Simulation summary

r2SCAN+rVV10 with HSE06 band edges run on ZrGe2(010) on TiO2(112) [I41/amd] (remark: this method failed a lab check: a barrier's change between two metals on one substrate) finished: electron barrier = 0.20 eV, hole barrier = 3.40 eV
r2SCAN+rVV10 with HSE06 band edges run on Nb(100) on triclinic HfZrO4(001) [baddeleyite (001)] (remark: this method failed a lab check: a barrier's change between two metals on one substrate) finished: electron barrier = 0.96 eV, hole barrier = 4.41 eV
r2SCAN with hybrid band edges run on amorphous Sc0.9Y0.1O1.5 on 4H-SiC (remark: a learned potential made the glass; this method failed a lab check: barrier for electrons) finished: electron barrier = 0.543 eV
r2SCAN with hybrid band edges run on a-Dy0.7Y0.3O1.5/GaN (remark: a learned potential made the glass; this method failed a lab check: barrier for electrons; 4f levels left out) finished: electron barrier = 1.105 eV
r2SCAN with HSE06 band edges run on CaMg2/H-terminated diamond(111) metal-semiconductor junction (remark: this method failed its lab check) finished: electron barrier = 3.69 eV, hole barrier = 1.60 eV
r2SCAN+rVV10 with HSE06 band edges run on Ru(0001) coating on LiF(110) finished: electron barrier = 6.16 eV
r2SCAN+rVV10 with HSE06 band edges run on PrPt2(110) on cubic ZnS(110) (remark: this method failed a lab check: a barrier's change between two metals on one substrate; 4f levels left out) finished: electron barrier = 1.39 eV, hole barrier = 2.01 eV
r2SCAN+rVV10 with HSE06 band edges run on Ru(10-10) on Ba2ZnO3(001) (remark: this method failed a lab check: a barrier's change between two metals on one substrate) finished: electron barrier = 1.68 eV, hole barrier = 2.79 eV
r2SCAN+rVV10 with HSE06 band edges run on P63/mmc Tb(10-10) on P-4m2 InGaP2(001) [zincblende (100)] (remark: this method failed a lab check: a barrier's change between two metals on one substrate; 4f levels left out) finished: electron barrier = 0.99 eV, hole barrier = 0.79 eV
r2SCAN+rVV10 with HSE06 band edges run on LaRu2(110) on ScAuSn(110) (remark: this method failed a lab check: a barrier's change between two metals on one substrate) finished: electron barrier = 0.30 eV, hole barrier = -0.14 eV
r2SCAN+rVV10 with HSE06 band edges run on AuZn(100) on tetragonal BaTiO3(100) (remark: this method failed a lab check: a barrier's change between two metals on one substrate) finished: electron barrier = 0.08 eV, hole barrier = 3.20 eV
r2SCAN with HSE06 band edges run on HfSn/diamond(111) metal-semiconductor junction (remark: this method failed its lab check) finished: electron barrier = 3.83 eV, hole barrier = 1.47 eV